Q: What does one-shot HSE06 on r2SCAN+rVV10 orbitals and geometries give for an unsupported 6-cation-layer ZrO2 (010) slab cleaved from the monoclinic P21/c phase (NH3 uptake: 2 per 27 Å² per face) (remark: not checked against measurements; sensitive to the arrangement of H)?
A: The change in ionisation energy from the bare film (from the bulk band edge, mean of both faces) is -3.26 eV.

Task: estimate the one-shot HSE06 on r2SCAN+rVV10 orbitals and geometries result for a T-phase (P42/nmc) Hf0.5Zr0.5O2 (101) film with 5 layers of metal ions and vacuum on both sides (alternating Hf/Zr planes, NH replacing O at a coverage of 4 per 45 Å² per side, indexed to a 3.6 × 3.6 × 5.2 Å cell) (remark: not checked against measurements; sensitive to the arrangement of H).
Answer: change in ionisation energy from the bare film (from the bulk band edge, mean of both faces) -1.65 eV